first-order quasi-harmonic phonons in HSE06 (with r²SCAN's k-mesh correction) gives B2AsP (space group P-4m2) a fraction of the positive contribution to thermal expansion canceled by modes with negative Grüneisen parameters at 300 K (HSE06) of 0.00 %.